According to r2SCAN, the Zr-Sc-Sn compound Zr3Sc3Sn2 [Fmmm] has a S-wave velocity of the polycrystalline material of 2.602 km s⁻¹ and a Debye temperature from elastic wave velocities of 306.8 K. According to LDA, a (100)-oriented surface of calcium thallium bromide CaTl2Br4 [C2/m] (film 18.3 angstroms in thickness) has a calculated electronic band gap of 3.24 eV. At the PBEsol level, a thin (11-20)-oriented layer of platinum iron oxide PtFeO2 (film thickness ~8 Å, plane indexed on the ordered lattice) shows a cell parameter a of 4.805 Å, a lattice constant b of 6.264 Å, a mean NN distance of 1.911 Å and a distance between the outermost atomic planes of 7.029 Å. According to optB88-vdW, a Rh-on-Ti substitution in zirconium titanium selenide ZrTiSe4 [P2/m] (x_Rh = 12.5%) has a density of states within about 0.4 eV of the Fermi energy of 0.211 states/eV per atom. At the HSE06 level, a (10-10)-oriented surface of Co-Au-Cu-Sn compound CoAuCu4Sn6 [P-3m1] (film 3.5 angstroms in thickness) (remark: doubtful) shows a largest atomic spin magnetic moment of 1.964 μB. According to PBEsol, Zn3Cd3Te3SSe2 [Cm] has an electron effective mass of 0.06 m_e. According to MS1, SnZn2SiAs4 [P1] (remark: doubtful: it includes the strain energy of another functional's geometry) has a ΔEf of -0.14 eV atom⁻¹. According to HSE06, a (10-11)-oriented surface of Ba-Mg compound BaMg3 [P6_3/mmc] (film 8.2 angstroms in thickness) has a calculated electronic band gap of 0.00 eV. At the HSE06 level, a neutral Sn monovacancy (next to 4 Si) in Sn2GeSi9 [P1] (24-atom supercell, referenced to the pure elements) (remark: doubtful: it includes the strain energy of another functional's geometry) shows a formation energy E_f of 3.65 eV. At the PBEsol level, the (11-20) surface of Mn2FeCo [R3m] (3.6 Å film) (remark: doubtful) shows a largest atomic spin magnetic moment of 3.273 μB. At the BLYP level, a (001)-oriented surface of Sr-Au compound Sr2Au [Pnnm] (film 4.5 angstroms in thickness) shows a density of states within about 0.2 eV of the Fermi energy of 0.877 states/eV per atom. According to r2SCAN, a (100)-oriented surface of Ti-Co-Ni-Zn compound TiCoNiZn [I-4m2] (film 3.8 angstroms in thickness) has a mean NN distance of 2.350 Å, a film thickness t from the outermost nuclear positions of 2.299 Å and a minimum interatomic distance of 2.309 Å.